First-principles data

At the HSE06-D3(BJ)//r²SCAN+rVV10 level, the reaction O-H* + RuCp2 → O-Ru(C5H5)* + CpH (RuCp2 = bis(cyclopentadienyl)ruthenium) on w-CoO(0001) with a bridging OH density of 5.7 × 10¹⁴ cm⁻² (Co native oxide model) (1.40 nm² surface unit cell) (remark: not checked against measurements) shows a reaction energy (from the separated reactants to the adsorbed products) of 0.96 eV, a reaction energy (from the separated reactants to the separated products) of 1.71 eV, a reaction energy (from the separated reactants to the separated products, with the surface annealed) of 1.67 eV and a desorption energy of the gaseous product of 0.75 eV.
At the ωB97M-V//ωB97X-D3(BJ) level, loss of neutral NH2 from NbO(NH2)3⁻ to form NbO(NH2)2⁻ in the gas phase (remark: not checked against measurements) shows a dissociation energy at 0 K of 3.49 eV.
According to r²SCAN+rVV10, a Cl atom (in Cl4Mo; bonded to Mo, and to 2 Ru of the surface; one of 2 alike) of the adsorbed product of the step MoCl5 → MoCl4* + Cl* on bare Ru(0001) (coverage 0.99 per nm²) (remark: the product may have lower forms) has a bond length Cl-Mo of 2.45 Å, a shortest bond length Cl-Ru (to the surface) of 2.59 Å, a longest bond length Cl-Ru (to the surface) of 2.63 Å and a height above the adsorbate-free surface's top heavy atom of 2.3 Å.
At the ωB97M-V/SMD//B3LYP-D4 level, the third transition state in the aqueous cleavage of the Si-O bond of Si(OH)3-OSn(OH)3 (a cluster model of a silicate of Sn) by HF with H3O⁺ (3 further explicit waters, etchant at 1 mol/L, its parts already together, associative path; at this point: Si-O breaks) shows a Si-O Wiberg bond order (bond to the leaving group) of 0.22, an intrinsic atomic orbital charge on the central Si of 1.95 e and an intrinsic atomic orbital charge on the leaving O of -0.86 e.
According to r²SCAN+rVV10, aniline adsorbed on bare cubic TaN(100), distorted (coverage 0.65 per nm², intact) (remark: this method missed its lab check; the thin slab distorts; the surface is metastable, as it has a lower form) has an adsorption energy (negative if bound) of -2.34 eV.
According to DFT-PBEsol, the band of the rock of CH3 bonded to N (the highest in wavenumber of 3 such; one mode per cell) at the reacting site after the step Ge-H* + SiMe3(NMe2) → Ge-NMe2* + SiHMe3 on H-passivated Ge(100)-2×1 surface made up of H–Ge–Ge–H dimers (1.3 nm² supercell) (remark: the product may have lower forms) has a harmonic wavenumber of 1206 cm-1.
At the HSE06 on r²SCAN geometries level, a Ga atom (bonded to 4 O; 3.12 Å from the defect) at an O vacancy holding two H (charge 0; as two H on metals; the missing O was bonded to 3 In and 1 Zn; nearest metals Zn at 1.9 Å, In at 2.2 Å, In at 2.2 Å, In at 2.3 Å and Zn at 3.0 Å) in amorphous-phase InGaZnO4 (remark: such values missed their lab check; a learned potential made the glass) shows a quadrupole coupling C_Q of ⁷¹Ga of 9.6 MHz.
At the DFT (r2SCAN) level, an O atom (bonded to 1 In and 2 Ga; to 2 In and 2 Ga without the defect; 2.98 Å from the defect) at interstitial H (charge -1; as H on metal; nearest metals In at 1.9 Å, In at 2.3 Å, In at 2.7 Å, In at 3.2 Å and Ga at 3.4 Å) in amorphous ternary oxide containing indium and gallium in a mole ratio of 1 to 1 (remark: not checked against measurements; a learned potential made the glass; usually not the lowest form at this charge; without the cell's charged background, about 0.2 eV higher per unit of positive charge; with the core hole its sign may differ) shows an initial-state O 1s binding-energy shift (relative to its element's mean in the defect-free film) of 0.23 eV and an initial-state O 1s binding-energy shift (relative to the same atom without the defect) of 0.05 eV.
According to rev-vdW-DF2, the band of the antisymmetric N-H stretch of weakly hydrogen-bonded NH2 bonded to Si (3 modes per cell) at the reacting site before the step N-H* + Hf(NEtMe)4 → N-Hf(NEtMe)3* + HNEtMe on α-cristobalite SiO2(101) surface with 4.9 NH2/nm² (1.6 nm² supercell) (remark: such values missed their lab check in r2SCAN+rVV10; one of several forms of this termination) has a harmonic wavenumber (intensity-weighted mean) of 3491 cm-1.
According to r²SCAN ΔSCF, the O atom (of those within 4 Å) whose 1s level changes most at interstitial H (charge -1) in amorphous 1:4:1 indium-gallium-zinc oxide (remark: not checked against measurements; a learned potential made the glass; without the cell's charged background, about 0.2 eV higher per unit of positive charge; some sites include a lasting rearrangement of the glass; most sites probably have a lower form) has a core-level O 1s binding-energy shift (relative to its element's mean in the defect-free film, mean over 8 sites) of -0.50 eV, a core-level O 1s binding-energy shift (relative to its element's mean in the defect-free film, lowest of 8 sites) of -1.05 eV and a core-level O 1s binding-energy shift (relative to its element's mean in the defect-free film, highest of 8 sites) of 0.29 eV.
According to r²SCAN+rVV10, the reaction B-N + HF → B-F + H-N of one molecule with one B-N bond in amorphous Si28B24N54C8H10 cell representing SiBCN with 8 at.% H (at one 1.46 Å bond picked as typical, with the attacked B bonded to 3 N, and the leaving N to 1 B and 2 Si at angles of 81° and 83° to the bond, in the product) (remark: the glass is a bond-switching model; other bonds change too) has a distance from the attacked B to the leaving N of 2.86 Å, a distance from the attacked B to the molecule's F of 1.36 Å, a distance from the molecule's F to the transferred H of 4.22 Å and a distance from the leaving N to the transferred H of 1.01 Å.
According to RPBE on r²SCAN+rVV10 geometries, a ferroelectric o-phase (Pca21) Hf0.5Zr0.5O2 (001) layer between two grounded Ta (110) contacts (8 cation layers, ordered cation arrangement, mismatch taken up by straining the bcc Ta, abrupt interfaces, no domain walls, P = 0 taken at cubic fluorite) (remark: the same calculation in r2SCAN+rVV10 missed its lab check; includes any change in the interface's bonding) has a change in the electron barrier on polarization switching (pointing away from the electrode minus toward it) of -0.35 eV.
According to PW6B95-D3(BJ)//ωB97X-D3(BJ), the gas-phase reaction C6H5NH2 + cyclo[NHSiH2NHSiH2] → C6H5NHSiH2NHSiH2NH2 (second reactant: a molecular model of a silazane ring of two Si; surface modeled: silicon nitride) (remark: not checked against measurements; a structure keeps a stray imaginary mode) has an activation enthalpy at 298 K (from separated reactants, singlet path) of 66.9 kJ/mol.
According to harmonic transition-state theory on optB88-vdW//rev-vdW-DF2, the surface reaction W(CH3)2_ads → W(CH3)_ads + CH3_ads on tetragonal WSi2(112), Si termination (remark: the same calculation in rev-vdW-DF2 missed its lab check on barriers; no saddle, as the path falls straight to the products) has a log10 of the backward rate constant in s⁻¹ (300 °C, per site at unit coverages) of 5.7.
According to PBEsol on r²SCAN geometries, Zr_Ru at the unstable stacking fault (USF) of the [001](110) slip system in ruthenium monoaluminide [Pm-3m] (remark: not checked against measurements; the reference site may not be converged; the straight path's top, though a path that relaxes sideways is lower) has a segregation energy (on the site nearest the fault plane, negative if bound) of -0.630 eV.
At the r²SCAN + Boltzmann transport with a constant mean free path level, Lu4PdGa12 [Im-3m] (relaxed using the r2SCAN functional) (remark: not checked against measurements) shows a transverse orbital magnetoresistance Δρ/ρ (averaged over three axes, with field times mean free path at 100 T nm) of 8.9 %, a transverse orbital magnetoresistance Δρ/ρ (averaged over three axes, with field times mean free path at 1000 T nm) of 240 %, a longitudinal orbital magnetoresistance Δρ/ρ (averaged over three axes, with field times mean free path at 100 T nm) of 5.4 % and a longitudinal orbital magnetoresistance Δρ/ρ (averaged over three axes, with field times mean free path at 1000 T nm) of 42 %.
According to LC-ωPBE-D3(BJ)/SMD//B3LYP-D4, Ge-O bond cleavage in Ge(OH)3-OH by H3PO4 in aqueous solution (extra explicit waters: 3, etchant: 1 M, mechanism: associative, path: alternative to the lowest found) (remark: this method missed its lab check) has a Gibbs energy barrier at 25 °C (largest rise from the reactants or any minimum reached first) of 47.7 kJ/mol.
At the RPBE//r²SCAN+rVV10 level, the reaction SiH2CH3* + H* → SiH2* + CH4(g) (elimination from an adsorbed fragment; the group's CH3 leaves with the other site's H) at two neighbouring atoms of a step's edge (Si-SiH2CH3 and Si-H) on Si(001)-(2×1) with SB steps lacking rebonded edge atoms and H passivation away from the reaction site (surface cell area 4.73 nm²) (remark: not checked against measurements) shows a reaction energy (to the separated products, at the best site found) of 0.47 eV.
At the scalar-relativistic LDA level, the B + Lu system (two neutral atoms in free space) (spin treatment: unrestricted, state: lowest found) (remark: unlike r2SCAN's) shows a net number of unpaired spins (0.2 Å apart) of 2 and a net number of unpaired spins (0.3 Å apart) of 0.00.
According to r²SCAN+rVV10, a free-standing (10-10) film of 3 cation layers cut from wurtzite (P63mc) AlN (bare) (remark: not checked against measurements; it may have no barrier to the lower form; only metastable; the k-mesh can miss a band edge) has an electron affinity (from the bulk band edge, mean of both faces) of 1.40 eV.
At the r²SCAN with half a core hole level, a hydroxyl's O at interstitial H (charge +1) in amorphous 2:1:2 indium-gallium-zinc oxide (remark: such values missed their lab check; a learned potential made the glass; some sites aren't minima in HSE06; some sites include a lasting rearrangement of the glass) shows a shift of the centroid of the O K-edge absorption (relative to the same atom without the defect, mean over 14 sites) of 1.43 eV, a shift of the centroid of the O K-edge absorption (relative to the same atom without the defect, lowest of 14 sites) of 0.99 eV, a shift of the centroid of the O K-edge absorption (relative to the same atom without the defect, highest of 14 sites) of 1.85 eV, a scatter (1σ) of the shift of the centroid of the O K-edge absorption (over 14 sites) of 0.22 eV, a shift of the centroid of the O K-edge absorption (relative to the same atom without the defect, mean over the 3 sites where it's bonded to 2 In and 1 Zn) of 1.69 eV and a shift of the centroid of the O K-edge absorption (relative to the same atom without the defect, mean over the 3 sites where it's bonded to 1 In and 1 Zn) of 1.27 eV.
According to harmonic transition-state theory on RPBE//rev-vdW-DF2, the reaction Cu(dmap)2* → Cu(CH3N(CH3)CH2CH(CH2)O)(dmap)* + H* on Al-terminated θ-CuAl2(001) precovered with 3.8 CH3 per nm² (1.83 nm² cell, dmap: 1-dimethylamino-2-propoxide) (remark: the surface itself rearranges; the layer rearranges into a higher form than its reference, and a lower one may exist; the search may have missed a lower arrangement of the layer; may be too fast, as any rise to the separated fragments isn't counted) has a log10 of the forward rate constant in s⁻¹ (200 °C) of -2.4, a log10 of the forward rate constant in s⁻¹ (300 °C) of 0.2, a log10 of the forward rate constant in s⁻¹ (400 °C) of 2.1 and a log10 of the reaction probability per collision from the gas (300 °C, if the layer doesn't block it) of -7.6.
According to r²SCAN with semicore states, an O atom (bonded to 4 In at 2.09 to 2.18 Å) in amorphous-phase In2O3 (quenched structure 4, no defects) (remark: such values missed their lab check; a learned potential made the glass) has a quadrupole coupling C_Q of ¹⁷O of -2.14 MHz.
According to hybrid DFT (HSE06), F interstitial near the amorphous HfO2/amorphous InGa3Zn2O8 interface (defect bonded to 1 Hf and 1 Zn at q = +1 and to 2 Hf and 1 Zn at q = -1, located in amorphous HfO2 0.1 Å from interface 1) (remark: one site in one model; this method missed its lab check) has an isotropic O-17 hyperfine coupling of the atom with the most spin (charge state 0) of -56.8 MHz.
According to r²SCAN-D4//ωB97X-D3(BJ), the gas-phase dissociative electron attachment e⁻ + B(CH2Ph)Cl2 → BCl2 + CH2Ph⁻ (remark: not checked against measurements) has a thermochemical threshold energy at 0 K of 2.76 eV.
At the DFT (r2SCAN) level, a Hf vacancy in m-hafnium dioxide (spin magnetic moments of 0 and 1 μB in charge states -2 and -3, respectively, metastable in charge state -2) (remark: one charge is never the lowest (negative U); one vibration describes it poorly; the host also self-traps holes; from an extrapolated curve; such barriers missed their lab check, and real ones can be far lower) shows a classical capture barrier from the configuration-coordinate curves (hole capture at charge -3) of 0.37 eV and a Marcus capture barrier (hole capture at charge -3) of 0.51 eV.
According to HSE06 on r²SCAN+rVV10 geometries, Mg-doped antipolar orthorhombic Pbca Hf0.5Zr0.5O2 with 3.12% Mg on the cation sites and 1.56% charge-compensating O vacancies on the O sites (in-plane lattice fixed to the polar phase's (001) plane at -3% biaxial strain, most stable orientation of this phase, one Zr16Hf15MgO63 special quasirandom structure) (remark: not checked against measurements) has a highest filled level relative to the polar Pca21 film's (aligned at the anions) of -0.20 eV and a lowest empty level relative to the polar Pca21 film's (aligned at the anions) of -0.03 eV.
According to DFT (r2SCAN), zinc blende AlN with Zn on 4.17% of the cation sites and Ti on 4.17% of the cation sites (stress-free, one quasi-random Al44Zn2Ti2N48 cell) (remark: not checked against measurements) has an energy relative to the wurtzite phase of 55.9 meV per formula unit.
At the HSE06 on r²SCAN geometries level, an In atom (neighbours O at 2.06, 2.10, 2.31 and 2.32 Å; nearest metal Ga at 3.06 Å; 2.08 Å from the defect) at an O vacancy (charge +1; the missing O was bonded to 2 In and 1 Ga; nearest metals Ga at 1.9 Å, In at 2.1 Å, In at 2.4 Å, Ga at 3.0 Å and Ga at 3.4 Å) in amorphous ternary oxide containing indium and gallium in a mole ratio of 1 to 2 (remark: not checked against measurements; a learned potential made the glass; this method's Ga and In couplings were 30 to 70% too small in two measured radicals; the isotropic part lacks core polarization; this form is never the stable one in HSE06) shows an isotropic ¹¹⁵In hyperfine coupling of 2045 MHz, a principal ¹¹⁵In hyperfine value (smallest in size) of 1991 MHz, a principal ¹¹⁵In hyperfine value (middle in size) of 1995 MHz and a principal ¹¹⁵In hyperfine value (largest in size) of 2150 MHz.
At the PBE0-D3(BJ)//ωB97X-D3(BJ) level, the post-reactive complex for HfF4 + Al(CH3)2Cl → HfClF3 + Al(CH3)2F (ligand exchange, gas phase) (spin multiplicity 1) (remark: not checked against measurements) shows an enthalpy at 298 K relative to the separated reactants of -138.5 kJ/mol.
At the DFT (r2SCAN) level, an H atom (of a hydroxyl; nearest O at 0.981 and 1.93 Å; its O has Zn at 1.96 Å (which has 4 O), Zn at 2.10 Å (5 O), Zn at 2.13 Å (4 O)) at interstitial H (charge +1; as a hydroxyl; nearest metals Zn at 2.5 Å, Zn at 2.5 Å, Zn at 2.6 Å, Zn at 2.6 Å and Zn at 2.6 Å) in amorphous ternary oxide containing indium and zinc in a mole ratio of 1 to 3 (remark: such values missed their lab check, which had only other elements; a learned potential made the glass; includes a lasting rearrangement of the glass) shows a quadrupole coupling C_Q of ²H of 0.242 MHz and a field-gradient asymmetry η of 0.04.
At the r²SCAN-D4//ωB97X-D3(BJ) level, the gas-phase dissociative ionization e⁻ + Zn(GeH3)Cl → ZnCl⁺ + GeH3 + 2 e⁻ (remark: not checked against measurements) shows a thermochemical threshold energy at 0 K of 12.01 eV.